Calculated properties

When a (01-1) slab of triclinic strontium tungsten nitride SrWN3 (P1) is calculated with r2SCAN meta-GGA (remark: may be polar), the surface energy is 1.25 J/m².

When orthorhombic F5ORbTiZn (Imma) is calculated with HSE06 hybrid DFT, the calculated least direct gap is 5.01 eV, the calculated band gap with spin-orbit coupling is 5.01 eV, the density is 3.73 g/cm³ and the energy above competing phases is 35 meV/atom.